Computed values

We ran DFT (r2SCAN) on tetragonal MnAu6 (P4/mmm) and found that its field gradient Vzz (Mn) is -0.85 ×10²¹ V/m², its field gradient's asymmetry (Mn) is 0.01, its quadrupole coupling size (Mn) is 6.75 MHz and its highest NQR line (Mn) is 2.02 MHz.
We ran DFT (r2SCAN) on BaIrSn (P21/c) and found that its field gradient Vzz (Ba) is -5.99 ×10²¹ V/m², its field gradient's asymmetry (Ba) is 0.83, its quadrupole coupling size (Ba) is 34.2 MHz, its highest NQR line (Ba) is 19.0 MHz, its field gradient Vzz (Sn) is 24.9 ×10²¹ V/m² and its field gradient's asymmetry (Sn) is 0.80.
When tetragonal HfAu (P4/nmm) is calculated with DFT (r2SCAN), the field gradient Vzz (Hf) is 11.7 ×10²¹ V/m², the field gradient's asymmetry (Hf) is 0.00, the quadrupole coupling size (Hf) is 953 MHz and the highest NQR line (Hf) is 204 MHz.
We ran DFT (r2SCAN) on ZrAs2O7 (Pnnm) and found that its field gradient Vzz (Zr) is 1.39 ×10²¹ V/m², its field gradient's asymmetry (Zr) is 0.74, its quadrupole coupling size (Zr) is 5.91 MHz, its highest NQR line (Zr) is 1.63 MHz, its field gradient Vzz (As) is 12.4 ×10²¹ V/m² and its field gradient's asymmetry (As) is 0.04.
We ran r2SCAN+rVV10 on monoclinic C12H8Cl2CuN4 (P21/c) and found that its field gradient Vzz (Cu) is -11.2 ×10²¹ V/m², its field gradient's asymmetry (Cu) is 0.13, its quadrupole coupling size (Cu) is 59.3 MHz, its highest NQR line (Cu) is 29.8 MHz, its field gradient Vzz (Cl) is 11.4 ×10²¹ V/m² and its field gradient's asymmetry (Cl) is 0.40.
We ran DFT (r2SCAN) on monoclinic AlSn4 (P2/c) and found that its field gradient Vzz (Al) is 1.07 ×10²¹ V/m², its field gradient's asymmetry (Al) is 0.14, its quadrupole coupling size (Al) is 3.79 MHz and its highest NQR line (Al) is 1.13 MHz.
We ran DFT (r2SCAN) on monoclinic Cs2K2NaReO6 (C2/m) and found that its field gradient Vzz (Cs) is 15.3 ×10²¹ V/m², its field gradient's asymmetry (Cs) is 0.35, its quadrupole coupling size (Cs) is 1.27 MHz, its highest NQR line (Cs) is 0.269 MHz, its field gradient Vzz (K) is 3.99 ×10²¹ V/m² and its field gradient's asymmetry (K) is 0.62.
When monoclinic CaInGe (C2/m) is calculated with DFT (r2SCAN), the field gradient Vzz (Ca) is 0.84 ×10²¹ V/m², the field gradient's asymmetry (Ca) is 0.50, the quadrupole coupling size (Ca) is 0.826 MHz, the highest NQR line (Ca) is 0.172 MHz, the field gradient Vzz (In) is 5.18 ×10²¹ V/m² and the field gradient's asymmetry (In) is 0.83.
We ran DFT (r2SCAN) on tetragonal TiTaPdPt (P4mm) and found that its field gradient Vzz (Ti) is 1.72 ×10²¹ V/m², its field gradient's asymmetry (Ti) is 0.00, its quadrupole coupling size (Ti) is 10.3 MHz, its highest NQR line (Ti) is 2.20 MHz, its field gradient Vzz (Ta) is 5.25 ×10²¹ V/m² and its field gradient's asymmetry (Ta) is 0.00.
When monoclinic Ni5Te (C2/m) is calculated with DFT (r2SCAN), the field gradient Vzz (Te) is 2.99 ×10²¹ V/m² and the field gradient's asymmetry (Te) is 0.58.
We ran r2SCAN+rVV10 on rhombohedral K4CdAs2 (R-3m) and found that its field gradient Vzz (Cd) is -30.5 ×10²¹ V/m², its field gradient's asymmetry (Cd) is 0.00, its field gradient Vzz (As) is 11.0 ×10²¹ V/m², its field gradient's asymmetry (As) is 0.00, its quadrupole coupling size (As) is 82.5 MHz and its highest NQR line (As) is 41.3 MHz.
When rhombohedral Mg4Pd3As (R-3m) is calculated with DFT (r2SCAN), the field gradient Vzz (As) is 2.79 ×10²¹ V/m², the field gradient's asymmetry (As) is 0.00, the quadrupole coupling size (As) is 21.0 MHz and the highest NQR line (As) is 10.5 MHz.
When tetragonal TaNbRhAu (P4mm) is calculated with DFT (r2SCAN), the field gradient Vzz (Ta) is 8.12 ×10²¹ V/m², the field gradient's asymmetry (Ta) is 0.00, the quadrupole coupling size (Ta) is 623 MHz, the highest NQR line (Ta) is 133 MHz, the field gradient Vzz (Nb) is 1.53 ×10²¹ V/m² and the field gradient's asymmetry (Nb) is 0.00.
We ran DFT (r2SCAN) on tetragonal Mn8N (I4/mmm) and found that its field gradient Vzz (N) is -0.74 ×10²¹ V/m², its field gradient's asymmetry (N) is 0.00, its quadrupole coupling size (N) is 0.365 MHz and its highest NQR line (N) is 0.273 MHz.
We ran DFT (r2SCAN) on tetragonal LaFeTh2N5 (I4/mcm) and found that its field gradient Vzz (La) is -6.49 ×10²¹ V/m², its field gradient's asymmetry (La) is 0.20, its quadrupole coupling size (La) is 32.3 MHz, its highest NQR line (La) is 6.90 MHz, its field gradient Vzz (Fe) is 6.11 ×10²¹ V/m² and its field gradient's asymmetry (Fe) is 0.28.
When orthorhombic Rb2CoBr4 (Pnma) is calculated with r2SCAN+U+rVV10, the field gradient Vzz (Co) is -0.82 ×10²¹ V/m², the field gradient's asymmetry (Co) is 0.79, the quadrupole coupling size (Co) is 8.37 MHz and the highest NQR line (Co) is 1.67 MHz.
We ran DFT (r2SCAN) on monoclinic Hf2ZrPd4As4 (Pm) and found that its field gradient Vzz (Zr) is 4.78 ×10²¹ V/m², its field gradient's asymmetry (Zr) is 0.79, its quadrupole coupling size (Zr) is 20.3 MHz and its highest NQR line (Zr) is 5.57 MHz.
We ran r2SCAN+rVV10 on monoclinic Sr3Pb2SnSe6 (C2/m) and found that its field gradient Vzz (Pb) is 0.53 ×10²¹ V/m², its field gradient's asymmetry (Pb) is 0.06, its field gradient Vzz (Sn) is 0.43 ×10²¹ V/m² and its field gradient's asymmetry (Sn) is 0.23.
When tetragonal SrLaMg (I4mm) is calculated with DFT (r2SCAN), the field gradient Vzz (Sr) is -2.45 ×10²¹ V/m², the field gradient's asymmetry (Sr) is 0.00, the quadrupole coupling size (Sr) is 18.1 MHz, the highest NQR line (Sr) is 3.01 MHz, the field gradient Vzz (La) is -0.92 ×10²¹ V/m² and the field gradient's asymmetry (La) is 0.00.
When rhombohedral HfTa2Mn9 (R-3m) is calculated with DFT (r2SCAN), the field gradient Vzz (Hf) is -8.05 ×10²¹ V/m², the field gradient's asymmetry (Hf) is 0.41, the quadrupole coupling size (Hf) is 656 MHz, the highest NQR line (Hf) is 138 MHz, the field gradient Vzz (Ta) is -3.19 ×10²¹ V/m² and the field gradient's asymmetry (Ta) is 0.72.
When Na2Ni2B12O21 (C2/c) is calculated with r2SCAN+U, the field gradient Vzz (Na) is -0.83 ×10²¹ V/m², the field gradient's asymmetry (Na) is 0.63, the quadrupole coupling size (Na) is 2.09 MHz, the highest NQR line (Na) is 1.11 MHz, the field gradient Vzz (Ni) is 9.49 ×10²¹ V/m² and the field gradient's asymmetry (Ni) is 0.19.
We ran r2SCAN+rVV10 on C16H8Br2O4 (C2/c) and found that its field gradient Vzz (Br) is 77.9 ×10²¹ V/m², its field gradient's asymmetry (Br) is 0.07, its quadrupole coupling size (Br) is 582 MHz and its highest NQR line (Br) is 291 MHz.
We ran DFT (r2SCAN) on trigonal LaScZn2Al2 (P-3m1) and found that its field gradient Vzz (La) is -7.52 ×10²¹ V/m², its field gradient's asymmetry (La) is 0.00, its quadrupole coupling size (La) is 37.5 MHz, its highest NQR line (La) is 8.03 MHz, its field gradient Vzz (Sc) is -1.49 ×10²¹ V/m² and its field gradient's asymmetry (Sc) is 0.00.
When monoclinic BaGa2HfCl8 (P2/m) is calculated with r2SCAN+rVV10, the field gradient Vzz (Ba) is 9.00 ×10²¹ V/m², the field gradient's asymmetry (Ba) is 0.19, the quadrupole coupling size (Ba) is 51.4 MHz, the highest NQR line (Ba) is 25.8 MHz, the field gradient Vzz (Ga) is 3.67 ×10²¹ V/m² and the field gradient's asymmetry (Ga) is 0.58.